First-principles data

With r2SCAN+rVV10, we obtain for Y-doped zinc-blende Ga0.75Sc0.25N (16.7% of cations replaced) (0 GPa, Ga28Sc12Y8N48 quasirandom supercell, single configuration) an effective coordination number around N of 3.8 and a mean bond distance of N to its bonded neighbours of 2.023 Å.

Calculations on the loss of one H atom from adsorbed CH3NCH2 to the N/Ti-terminated TiN(100) surface, leaving CH2NCH2* and H* with harmonic transition-state theory on rev-vdW-DF2 (remark: this method missed its lab check on barriers) yield a log10 of the forward rate coefficient in s⁻¹ at 200 °C of 3.4, a log10 of the forward rate coefficient in s⁻¹ at 300 °C of 4.9, a log10 of the forward rate coefficient in s⁻¹ at 400 °C of 5.9, a 300 °C reverse rate constant per site at unit coverages, log10(k/s⁻¹) of 11.4 and a log10 of the reactive sticking coefficient at 300 °C of -3.3.

With transition-state theory on rev-vdW-DF2//r2SCAN+rVV10, we obtain for the reaction GeH4(g) → GeH3* + H* (dissociative adsorption) at the two atoms of one dimer (bare Si and bare Si) on clean Si(001)-(2×1) with one As atom in the nearest equivalent top-layer site not bonded to the reaction site (2.36 nm² surface cell) (remark: r2SCAN+rVV10 missed its lab check on barriers) a log10[k(800 °C)/s⁻¹], starting from the adsorbed state of 10.6 and a log10[k(1000 °C)/s⁻¹], starting from the adsorbed state of 10.8.

With r2SCAN ΔSCF on r2SCAN+rVV10 geometries, we obtain for a surface Co atom (bonded to 7 Si, and to Br of the adsorbate; 0.5 Å below the adsorbate-free surface's top heavy atom) beside adsorbed atomic Br on bare CoSi2(111), ending in a Si-Co-Si trilayer (coverage 0.91 per nm²) (remark: its lab check passed, but had no case like this) a ΔBE(Co 2p3/2) vs. the substrate peak of -0.32 eV, an initial-state Co 2p3/2 chemical shift referenced to the substrate signal of -0.13 eV and a final-state (screening) contribution to the Co 2p3/2 binding energy shift from the substrate line of -0.19 eV.

Calculations on Mg-doped polar orthorhombic Hf0.5Zr0.5O2 (Pca2₁) with Mg on 3.12% of cation sites and charge-compensating vacancies on 1.56% of O sites (ε = +2% (biaxial), (001) film, Zr16Hf15MgO63 SQS supercell, uniform P reversal along the tetragonal-mediated path) with PBEsol (remark: not checked against measurements; the tetragonal structure is no minimum here, so the path may pass by others) yield an energy difference between the reversed and initial states at fixed dopant positions of 8.6 meV per formula unit and a ½ΔP on switching, c-axis component of 43.4 μC/cm2.

Calculations on In–N bond cleavage in InCl2(H2O)-NH2 (a cluster model of InN) by HCl in aqueous solution (3 extra explicit H2O, [preassociated etchant] = 1 M, via initial coordination of the entering group to the metal) with r2SCAN-D4/SMD//B3LYP-D4 (remark: this method missed its lab check; the change with temperature is unreliable; the metal has fewer neighbors than in many solids, so may react far more easily than its film; the metal may hold too few waters; ωB97M-V's barriers on metals are below measured ones) yield a log10 of the Eyring rate constant per bond (s⁻¹) at 80 °C and 1 M preassociated etchant of 5.6.

With PBE0-D3(BJ) on r2SCAN+rVV10 geometries, we obtain for one HF molecule in amorphous SiBCN with 8% H (modelled as Si28B24N54C8H10) (at one cell's bottleneck, in a ring of 5 Si, 4 B, 1 C and 8 N atoms, centred 1.73 Å from the nearest atom of the undisturbed glass, closest contact F to H 1.79 Å) (remark: not checked against measurements; the glass is a bond-switching model; for the intact gas, which may also react with the glass) an activation energy for permeation, from the gas phase to the top of the easiest path through the glass of -0.09 eV and a diffusion energy barrier ΔE_diff (top of the easiest pathway through the glass, with the lowest-energy site as zero) of 0.73 eV.

Calculations on polar orthorhombic (Pca21) Hf0.25Zr0.75O2 (stress-free, one quasi-random Zr24Hf8O64 cell, single domain, axis 1 the long one and 3 along the polarization as counted from fluorite) with r2SCAN (remark: not checked against measurements) yield a piezoelectric strain constant d33 of -1.8 pm/V, a piezoelectric strain constant d31 of -3.7 pm/V, a piezoelectric strain constant d32 of -2.6 pm/V, a piezoelectric strain constant d15 of -3.5 pm/V, a piezoelectric strain constant d24 of 8.0 pm/V and a d33,f piezo coefficient of a clamped thin film (c-axis direction) of -3.69 pm/V.

With r2SCAN, we obtain for an O atom (bonded to 3 In and 1 Ga; 3.44 Å from the defect) at an O vacancy (charge +2; the missing O was bonded to 3 In; nearest metals In at 2.3 Å, In at 2.4 Å, In at 3.0 Å, Ga at 3.5 Å and In at 3.6 Å) in amorphous InGaZnO4 of low density (5.53 g/cm³) (remark: not checked against measurements; a learned potential made the glass; includes a lasting rearrangement of the glass; without the cell's charged background, about 0.2 eV higher per unit of positive charge; with the core hole its sign may differ) an initial-state O 1s core-level binding energy shift relative to the O average in the defect-free film of 0.57 eV and an initial-state O 1s core-level shift (CLS) from the same atom's binding energy in the pristine structure of -0.21 eV.

With transition-state theory on optB88-vdW//r2SCAN+rVV10, we obtain for HfI4 adsorbed on a full inhibitor layer of ethanol (bound by EtOH → C2H5O* + ½ H2; 5.7 per nm²) on bare Ru(0001) (1.57 nm² cell, gas at 10 Pa) (remark: not checked against measurements; it binds more strongly between the inhibitors; rates may be too high at low temperature; with estimated vibrations) a log10 θ_mol,eq (fractional, non-reactive) at 250 °C of -8.1.

Calculations on the gas-phase oxidative-addition pathway from Ru(C6H6) + HCl to RuH(C6H6)Cl with r2SCAN-D4//ωB97X-D3(BJ) (ωB97X-V for some structures) (remark: the same calculation in ωB97M-V missed its lab check on transition metals' reaction enthalpies) yield a ΔHr(T = 298 K) of -254.7 kJ/mol.

Calculations on intact adsorbed NO on p(2×2)-O/Ir(111) (0.25 ML, fcc hollow) (adsorbate coverage of 0.98 per nm²) with r2SCAN on r2SCAN+rVV10 geometries yield a work function with the adsorbate present of 5.50 eV.

With ωB97M-V//ωB97X-D3(BJ), we obtain for the gas-phase dissociative ionization e⁻ + TeH(SMe) → Te(SMe)⁺ + H + 2 e⁻ (remark: not checked against measurements; a ground state's spin is unsure) a thermochemical reaction threshold ΔE(0 K) of 10.75 eV.

Calculations on CH2CHC* dissociation to CHCHC* + H* over ε-TaN(10-11) with N termination with harmonic transition-state theory on r2SCAN+rVV10//rev-vdW-DF2 (remark: the same calculation in rev-vdW-DF2 missed its lab check on barriers) yield a log10 of the forward rate coefficient in s⁻¹ at 200 °C of 0.4, a log10 of the forward rate coefficient in s⁻¹ at 300 °C of 2.7, a log10 of the forward rate coefficient in s⁻¹ at 400 °C of 4.3 and a 300 °C reverse rate constant per site at unit coverages, log10(k/s⁻¹) of 0.3.

With HSE06, we obtain for Re(Si) in β-trisilicon tetranitride (P63/m, no. 176) (total spin moment of 0 μB in the -1 charge state and 1 μB in the -2 charge state, with a metastable structure in the -2 charge state) (remark: one charge is never the lowest (negative U); such values missed their lab check) a spectral width of the emission at T = 0 K (h⁺ capture, initial q = -2) of 0.50 eV.

With r2SCAN + T-matrix and Boltzmann transport, we obtain for interstitial H in zinc-blende GeSi (F-43m) (ordered model, charge +1, no free-carrier scattering) (remark: this method missed its lab check on dopants that give free carriers; the real, disordered material conducts heat much less well; rough, as an atom is too loosely held to be harmonic) a concentration of defects at which the phonon thermal conductivity at room temperature falls by 10% of 1.5e+19 cm⁻³ and a concentration of defects at which the phonon thermal conductivity at room temperature falls by 50% of 3.3e+20 cm⁻³.

With scalar-relativistic CCSD(T), we obtain for a pair of neutral Ca and Se atoms in vacuum (state: lowest found, energy reference: free atoms) (remark: not checked against measurements) a two-body interaction energy at 0.9 Å separation of 183.2 eV, a two-body interaction energy at 1 Å separation of 121.4 eV, a two-body interaction energy at 1.1 Å separation of 80.20 eV, a two-body interaction energy at 1.2 Å separation of 53.18 eV, a two-body interaction energy at 1.4 Å separation of 24.79 eV and a two-body interaction energy at 1.5 Å separation of 16.87 eV.

Calculations on the gas-phase silylation Mo(CH2CHCH2)Cp(CO)2 + SiH4 → Mo(SiH3)Cp(CO)2 + CH3CHCH2 with PBE0-D3(BJ)//ωB97X-D3(BJ) (remark: not checked against measurements; part of the path wasn't followed, so the barrier may be higher) yield an enthalpy of the singlet transition state relative to the separated reactants at 298 K of 102.6 kJ/mol.

Calculations on an O atom (bonded to 2 Si at 1.65 to 1.66 Å with an angle of 156°; 1.9 Å from the defect's centre; at the interface) at a Si vacancy (charge 0; 0.6 Å into the Si from the interface) in a stack of atomistic model 3 of SiO2 on the (001) surface of silicon with PBEsol ΔSCF on HSE06 geometries (remark: atoms' shifts narrowly missed their lab check; one small model of the interface; includes a wider rearrangement of the stack; atoms move off their sites) yield an EB(O 1s, with defect) − EB(O 1s, same atom without defect) of 0.11 eV, an O 1s ΔBE, initial-state part (with defect minus without, same atom) of 0.02 eV and an O 1s chemical shift due to final-state effects, relative to the same atom in the defect-free system of 0.09 eV.

With r2SCAN+rVV10, we obtain for the RuO4/RuO2(110) adsorption system with a bare substrate (undissociated, 0.85 molecules/nm²) (remark: the slab's magnetism is unchecked; the slab's magnetism is probably much exaggerated) an adsorbate net charge from Bader analysis of -0.66 e, an adsorption-induced work function change of 0.58 eV and a magnitude of the net Hirshfeld spin moment on the adsorbate of 0.79 Bohr magnetons.

Calculations on Mo at the coincidence interface of Ru(0001) with Ti-terminated TiN(111) (one solute atom per 1.01 nm², matched at 16:13 surface cells, rotated by 13.9°, TiN strained by 0.3% and 0.3%) with PBEsol (remark: the same calculation in r2SCAN missed its lab check; an idealized interface, with no sites tried inside the TiN; the conductor would break within itself first) yield a change in ideal work of separation per segregant atom, Rice-Wang thermodynamic model, segregant on the Ru fracture surface (negative if embrittling) of -0.27 eV.

Calculations on H(As) in c-boron monoarsenide (1×10²⁰ defects per cm³ in the -1 charge state, 1 unpaired spin each, H displaced from the lattice site, without phonon-carrier scattering) with r2SCAN + T-matrix and Boltzmann transport (remark: this method missed its lab check on dopants that give free carriers; leaves out scattering by the defect's spin or reorientation) yield a mean phonon-defect scattering rate at 1.5 THz (mass perturbation only) of 0.20 ns⁻¹, a mean phonon-defect scattering rate at 2 THz (mass perturbation only) of 0.59 ns⁻¹, a mean phonon-defect scattering rate at 3 THz (mass perturbation only) of 2.7 ns⁻¹, a mean phonon-defect scattering rate at 4 THz (mass perturbation only) of 8.3 ns⁻¹, a mean phonon-defect scattering rate at 6 THz (mass perturbation only) of 40 ns⁻¹ and a mean phonon-defect scattering rate at 8 THz (mass perturbation only) of 65 ns⁻¹.

With B2GP-PLYP-D3(BJ)//ωB97X-D3(BJ), we obtain for the gas-phase dissociative electron attachment e⁻ + TiF4(NH3) → TiF3(NH3)⁻ (as loosely held pieces) + F (remark: not checked against measurements; a ground state's spin is unsure) a thermochemical reaction threshold ΔE(0 K) of 5.39 eV.

Calculations on an O atom (neighbours Ga at 1.81 Å (which has 3 O), Ga at 1.89 Å (4 O), Ga at 1.97 Å (6 O); 2.83 Å from the defect) at an O vacancy (charge 0; the missing O was bonded to 3 Ga; nearest metals Ga at 1.3 Å, Ga at 1.8 Å, Ga at 1.9 Å, Ga at 3.2 Å and Ga at 3.4 Å) in amorphous Ga2O3 with r2SCAN ΔSCF (remark: not checked against measurements; a learned potential made the glass; includes a lasting rearrangement of the glass) yield an EB(O 1s) − ⟨EB(O 1s, defect-free film)⟩ of -0.42 eV.